Computed values

Within PET-MAD-S 1.6 (machine-learned potential), LiHfRh$_{4}$Zn$_{2}$ [#123] is found to have a formation energy per atom of -0.6 eV per atom.
Mg4ZnCdSe6 [C2] was studied in HSE06, where its formation energy per atom equals -1.1 eV per atom.
Within GGA-PBEsol, ordered Hf$_{0.25}$Ti$_{0.75}$Al$_{2}$ [#8] is found to have a formation energy per atom of -0.4 eV per atom.
Within r2SCAN+rVV10, HfPd$_{2}$Se$_{6}$ [#12] is found to have a formation energy per atom of -0.7 eV per atom.